First-principles data

[DFT-HSE06] trigonal lithium indium ditelluride (LiInTe2) (P-3m1): elastic Debye temperature θD = 172.1 K
[DFT-PBEsol] Sc2ZnIn (P4/mmm): elastic Debye temperature θD = 333.6 K
[DFT-PBEsol] monoclinic YAgPb2S4 (P2/m): elastic Debye temperature θD = 235.7 K
[DFT-PBEsol] VRu5 (Cmmm): elastic Debye temperature θD = 520.1 K
[DFT-PBEsol] rhombohedral Zr2Pt2GePb (R3m): elastic Debye temperature θD = 280.2 K
[DFT-PBEsol] rhombohedral KIrS2 (R3m): elastic Debye temperature θD = 311.4 K
[DFT-PBEsol] Ba2CaBi2 (P-3m1): elastic Debye temperature θD = 121.1 K
[PET-MAD-S 1.6 (machine-learned potential)] monoclinic LaY3Te4F4 (P2/m): elastic Debye temperature θD = 250.4 K
[PET-MAD-S 1.6 (machine-learned potential)] orthorhombic MgCdO2 (Pmmn): elastic Debye temperature θD = 517.3 K
[DFT-PBEsol] rhombohedral LuZrPSe (R3m): elastic Debye temperature θD = 337.1 K
[DFT-r2SCAN] LaLu2In (P4/mmm): elastic Debye temperature θD = 197.0 K
[DFT-PBEsol] tetragonal SrSiN2 (I-42d): elastic Debye temperature θD = 559.7 K